When the aqueous oxidation of the Si-Si bond of Si(SiH3)(OH)2-SiH3 (a cluster model of silicon) by H2O2 with HCl (3 further explicit waters, etchant at 1 mol/L, its parts already together, multistep oxidation) is calculated with ωB97M-V/SMD//B3LYP-D4 (remark: this method missed its lab check), the electronic energy of the reactant complex relative to the isolated reactants is -48.0 kJ/mol, the electronic energy ΔE of transition state 1 (hydrogen transfer and Si–O bond formation) referenced to the free reactants is 9.3 kJ/mol, the electronic energy of the adduct intermediate relative to the separated reactants is 4.4 kJ/mol, the electronic energy of the second transition state relative to the separated reactants (Si-O forms, Si-Si breaks, O-O breaks and H transfer) is 35.0 kJ/mol and the product complex (PC) electronic energy relative to infinitely separated reactants is -605.2 kJ/mol.

When the reaction HCl* → Cl* + H* on Si-terminated tetragonal MoSi2(112) precovered with 8.1 Cl per nm² (1.24 nm² cell) is calculated with RPBE//rev-vdW-DF2 (remark: the layer has a lower arrangement that the search missed; the surface itself rearranges; counts from the reactant's rearranged layer; the top may be too high, as its layer is in a higher form than the reactant's; may include a further rebuilding of the surface), the transition-state energy referenced to the vapor-phase reactant is 1.69 eV and the ΔETS relative to the clean surface (gas-phase reference for both) is 1.40 eV.

We ran harmonic transition-state theory on optB88-vdW//rev-vdW-DF2 on loss of a C atom from CCHCHCHCC* to the Ir(211) surface, leaving CCHCHCHC* + C* (remark: the same calculation in rev-vdW-DF2 missed its lab check on barriers) and found that its base-10 logarithm of the forward reaction rate constant in s⁻¹ at 200 °C is 6.4, its base-10 logarithm of the forward reaction rate constant in s⁻¹ at 300 °C is 7.7, its base-10 logarithm of the forward reaction rate constant in s⁻¹ at 400 °C is 8.7 and its log10(k_rev/s⁻¹) at 300 °C, per site at unit coverages is 5.4.

We ran RPBE on a regular Al-O bond near the interface of Al2O3 on As-terminated In0.5Ga0.5As(001) (1.0 Å into the amorphous Al2O3 from interface 1, the upper As-terminated (001) face of In0.5Ga0.5As against Al2O3, total charge 0, reaction: Al-O + H2O → Al-OH + H-O) (remark: one path at one site in one model; the bonds that change differ from those named; the reactants have a lower arrangement; not checked against measurements) and found that its Ea,fwd is 0.89 eV and its reaction energy ΔEr (EFS − EIS) is -1.58 eV.

When B on Ga's site at the I1 stacking fault on (0001) in GaN [P63mc] (charge 0) is calculated with PBEsol on r2SCAN geometries (remark: not checked against measurements), the segregation energy at the site closest to the fault plane (negative = bound) is -0.016 eV.

When a substitutional fluorine impurity (F_O) in an amorphous oxide of In and Zn in the atomic ratio 1:2 (at an O site originally bonded to Zn at 1.92 Å, Zn at 1.99 Å, Zn at 2.08 Å, In at 2.10 Å) is calculated with DD-PBE0 (remark: a learned potential made the glass; not checked against measurements; one site in one model; a lower form of another sort isn't counted), the O-vacancy filling reaction energy vs. ½F2 (q_empty = 0, q_filled = +1, EF at CBM, favorable below zero) is -3.35 eV and the O-vacancy filling reaction energy vs. ½F2 (q_empty = +2, q_filled = +1, EF at CBM, favorable below zero) is -3.63 eV.

When gaseous InH3(AsH3) (name: (arsine)trihydridoindium) is calculated with ωB97M-V//ωB97X-D3(BJ) (remark: not checked against measurements), the vertical IP is 9.90 eV, the adiabatic ionization energy (AIE) with the cation as a loose complex of fragments is 7.48 eV, the adiabatic electron affinity EA_ad is 0.27 eV and the vertical detachment energy of the anion is 1.24 eV.

When the initial uptake of (benzene)(1,3-cyclohexadiene)ruthenium after the inhibitor aniline (100 Pa; a layer with a one-molecule gap in each cell wherever it stays) on clean Ru(0001) vs. SiOCH modelled as methylated a-SiO2 with 2.8 Si-CH3/nm² and 1.4 OH/nm² (precursor at 10 Pa) is calculated with transition-state theory on optB88-vdW//r2SCAN+rVV10 (no better than guessing on published processes) (remark: r2SCAN+rVV10 missed its lab check on sticking probabilities; first steps on ideal surfaces, not a film's selectivity; one patch of a glass that a learned potential made; the limits are for a further step that takes 1 s or no time; the slab may have a lower form; this approach missed its lab check on selectivity; uptake on Ru(0001) may be too high; uptake on SiOCH is rough), the lower limit of log10 of the uptake-rate ratio Ru(0001)/SiOCH at 150 °C is 7.2, the lower limit of log10 of the uptake-rate ratio Ru(0001)/SiOCH at 250 °C is 7.1, the lower limit of log10 of the uptake-rate ratio Ru(0001)/SiOCH at 350 °C is 6.9, the upper limit of log10 of the uptake rate on Ru(0001) over that on SiOCH at 150 °C is 10.0, the upper limit of log10 of the uptake rate on Ru(0001) over that on SiOCH at 250 °C is 11.8 and the upper limit of log10 of the uptake rate on Ru(0001) over that on SiOCH at 350 °C is 13.1.

When solid In2(C7H13N2)2(Me)4 (C7H13N2 has SMILES CC(C)[N-]C1=NCCC1) (molecular crystal, space group P21/c, 2 formula units per primitive cell, hypothetical packing copied from the Al analogue) is calculated with rev-vdW-DF2 (remark: the real compound may be bridged, and far less volatile), the In-N bond length (avg.) is 2.222 Å, the In-C bond length (avg.) is 2.192 Å, the shortest intermolecular H···H distance is 2.26 Å, the closest approach of carbon and hydrogen atoms in different molecules is 2.85 Å, the shortest intermolecular C···C distance is 3.62 Å and the closest approach of indium and carbon atoms in different molecules is 4.37 Å.

When wurtzite Al0.67Sc0.33N containing 8.33 at.% yttrium relative to total cations ((0001) film at +1% biaxial strain, one quasi-random Al28Sc16Y4N48 cell, uniform polarization reversal through the layered hexagonal structure) is calculated with DFT (r2SCAN) (remark: the same calculation in r2SCAN+rVV10 missed its lab check; real films switch at far lower fields), the theoretical intrinsic coercivity from the steepest slope of the polarization-reversal path, forward is 18.3 MV/cm and the Ec,int from the path's maximum slope, backward direction is 18.5 MV/cm.

We ran DFT (LDA) on a parallel bilayer of CdI2-type PbCl2 on InSe sliding from AbbA BcA to AbbA CaB stacking (sites lettered from the bottom, anions in capitals, strained to a common lattice) (remark: not checked against measurements) and found that its peak interlayer shear stress (out of AbbA CaB stacking) is 392 MPa.

When a Cl atom (bonded to B, and to Si of the surface; one of 3 alike) of intact adsorbed BCl3 on bare β-Si3N4(0001) (coverage 0.67 per nm²) is calculated with HSE06 ΔSCF on r2SCAN+rVV10 geometries (remark: not checked against measurements; the surface is metastable, as it has a lower form; at best metastable, as a reacted form is lower), the Cl 2p3/2 XPS chemical shift referenced to the Cl atom bonded to B in the free BCl3 molecule is -0.17 eV.

We ran r2SCAN+rVV10//rev-vdW-DF2 on atomic H coadsorbed with 5.3 preadsorbed Cl atoms per nm² on Mo(110) (1.12 nm² cell) (remark: the same calculation in rev-vdW-DF2 missed its lab check on clean surfaces) and found that its formation energy relative to H2(g) is -0.68 eV and its ΔE_ads relative to the clean surface (positive = weaker adsorption) is 0.14 eV.

When the reaction O-H* + Mo(cht)(CO)3 → O-Mo(CO)3(cht·H)* (Mo(cht)(CO)3 = tricarbonyl(cycloheptatriene)molybdenum) on a-SiO2 (4.1 OH/nm²) (1.45 nm² cell, gas at 10 Pa) is calculated with transition-state theory on rev-vdW-DF2//r2SCAN+rVV10 (remark: this method missed its lab check on sticking probabilities; a lower path may exist; one patch of a glass that a learned potential made; the product can fall back, so it assumes a further step that takes 1 s; the slab has a lower form), the log10 of the net rate per site in s⁻¹ at 150 °C, for this reaction in the absence of competing ones is -3.4, the log10 of the net rate per site in s⁻¹ at 250 °C, for this reaction in the absence of competing ones is -5.5, the log10 of the net rate per site in s⁻¹ at 350 °C, for this reaction in the absence of competing ones is -6.8 and the log10 of the net rate per site in s⁻¹ at 450 °C, for this reaction in the absence of competing ones is -7.8.

When O2 on the bare NiAl(110) surface (coverage 1.08 per nm², reacted: split into 2 × O (on Al and Ni), 1 O-O bond opened) is calculated with RPBE, the shortest interfacial O-Al bond, adsorbate O to substrate Al is 1.83 Å.

When an O atom (bonded to 3 In and 1 Zn; 2.96 Å from the defect) at interstitial H (charge -1; as H on metal; nearest metals Zn at 1.7 Å, In at 1.9 Å, In at 2.9 Å, Zn at 3.1 Å and In at 3.5 Å) in amorphous In-Ga-Zn oxide (In:Ga:Zn = 5:1:3) is calculated with LAK on r2SCAN geometries (remark: such values missed their lab check; a learned potential made the glass; usually not the lowest form at this charge; includes a lasting rearrangement of the glass), the oxygen-17 quadrupolar coupling C_Q is 1.59 MHz.